Computed values

Task: estimate the HSE06 result for a substitutional lead impurity at the cadmium site in wurtzite cadmium sulphide [P63mc, No. 186].
Answer: distance from the Pb atom to its nearest neighbour, S (charge +2) 2.50 Å, displacement of the Pb atom from the lattice site (charge +2) 0.02 Å, distance from the Pb atom to its nearest neighbour, S (charge +1) 2.64 Å and displacement of the Pb atom from the lattice site (charge +1) 0.03 Å